DFT results

hexagonal close-packed Ru; PBEsol; density of states within about 0.2 eV of the Fermi energy: 0.766 states/eV per atom; Fermi velocity averaged over the Fermi surface: 6.999 10⁵ m/s
monoclinic FeNiBP (Pm), pressure: 4 GPa; PBE; density of states within about 0.2 eV of the Fermi energy: 0.549 states/eV per atom
orthorhombic HfTaTi2Si4 (Pmm2), pressure: 6 GPa; vdW-DF-cx; density of states within about 0.2 eV of the Fermi energy: 0.542 states/eV per atom
NbSe2, 2D sheet, uniaxial strain εyy = -1.2%, y in-plane and ⊥ shortest lattice vector; GFN1-xTB (tight binding); density of states within about 0.2 eV of the Fermi energy: 1.610 states/eV per atom; strain energy: 0.169 meV atom⁻¹; 2D uniaxial stress σ (positive in tension): -0.101 N/m
TiHfCN (P4/mmm), -2% biaxial strain in the (001) plane; PBEsol; density of states within about 0.2 eV of the Fermi energy: 0.268 states/eV per atom; Fermi velocity averaged over the Fermi surface: 7.165 10⁵ m/s; strain energy: 20.66 meV atom⁻¹; average in-plane normal stress (+ tensile, − compressive): -16.09 GPa
monoclinic Hf2ZrSe3Te3 (Cm), uniaxial strain ∥ [010]: -1%; PBE+D3(BJ); density of states within about 0.2 eV of the Fermi energy: 0.222 states/eV per atom; strain energy: 0.666 meV atom⁻¹; uniaxial tensile stress (negative in compression): -0.765 GPa
orthorhombic GeSiCSn (Pmn21), under uniaxial strain of +3% in the [100] direction, other dimensions fixed; PBEsol; density of states within about 0.2 eV of the Fermi energy: 0.281 states/eV per atom; uniaxial tensile stress (negative in compression): 5.712 GPa
rhombohedral Nb4VC5 (R-3m), pressure: 6 GPa; r2SCAN; density of states within about 0.2 eV of the Fermi energy: 0.409 states/eV per atom